Simulation summary

Q: What does HSE06 at r2SCAN's lattice give for a pair made of substitutional tellurium on the arsenic site and substitutional nitrogen on the arsenic site (TeAs–NAs) in zinc-blende GaAs (#216) (charge +1, Cs symmetry, local vibrational mode: the highest of 3, mainly a stretch of Ga-N)?
A: The harmonic wavenumber (64-site cell, one k-point) is 496 cm-1.